We ran PBE on the (110) facet of Ge-IV (7.3 Å slab, dangling bonds saturated with H) and found that its electron affinity is 3.83 eV.